First-principles data

Within r²SCAN+SOC, Pb at the Al position in AlCuNi2 in I4/mmm (site fraction 1/8) is found to have a density of states within about 0.4 eV of the Fermi level of 0.393 states/eV per atom.
AlGaNiRu in Pmmm was studied in r²SCAN+rVV10, where its density of states within about 0.4 eV of the Fermi level equals 0.293 states/eV per atom.
A neutral missing Pd atom (site 2 of 4) in Pd9ZrHf2 in P4/mmm (24 atoms/cell) was studied in HSE06 (remark: doubtful: the average over energy may be far from the value at the Fermi level itself, and can even change the other way), where its density of states within about 0.4 eV of the Fermi level equals 0.372 states/eV per atom.
Rh2Te in P31m was studied in rev-vdW-DF2, where its density of states within about 0.4 eV of the Fermi level equals 0.825 states/eV per atom.
Te at the Sb position (next to 4 In) in ordered In0.8Al0.2As0.6Sb0.4 in R3m (site fraction 1/8) was studied in r²SCAN+D3(BJ) (remark: doubtful), where its density of states within about 0.4 eV of the Fermi level equals 0.128 states/eV per atom.
MoNbTi2Se8 in P1 was studied in BEEF-vdW, where its density of states within about 0.4 eV of the Fermi level equals 0.561 states/eV per atom.
Within r²SCAN, Ni at the Cu position (site 3 of 9) in Sn4Cu9AgPd2 in Pm (site fraction 1/18) is found to have a density of states within about 0.4 eV of the Fermi level of 0.309 states/eV per atom.
Within r²SCAN+SOC, a neutral Al interstitial in Al10Cu2Pt3 in C2/m (45 atoms/cell) is found to have a density of states within about 0.4 eV of the Fermi level of 0.315 states/eV per atom.
O at the N position (next to 3 Hf and 3 Ti) in ordered Hf0.25Zr0.25Ti0.5N in R-3m (O doping level: 6.25%) was studied in r²SCAN, where its density of states within about 0.4 eV of the Fermi level equals 0.378 states/eV per atom.
Within rev-vdW-DF2, NbCaSi2O7 in C2 is found to have a density of states within about 0.4 eV of the Fermi level of 0.573 states/eV per atom.
Within HSE06, Al at the Pt position in Pt2YGe in P63/mmc (site fraction 1/16) is found to have a density of states within about 0.4 eV of the Fermi level of 0.288 states/eV per atom.
Sb substituting for Mo (site 2 of 2) in WTiMo2S8 in Pmm2 (1 in 4) was studied in GFN1-xTB (tight binding) (remark: doubtful: it relaxed to a cell whose proportions differ from the given one's by over 8%), where its density of states within about 0.4 eV of the Fermi level equals 0.374 states/eV per atom.